Simulation summary

| Formula | Space group | Case | Method | Result |
|---|---|---|---|---|
| Ti4CuAu3 | Pmma | (100) surface | r2SCAN meta-GGA | work function φ 4.4 eV |
| Cu$_4$HfLi | #216 | (110) slab | r2SCAN meta-GGA | surface formation energy 1.8 J/m2 |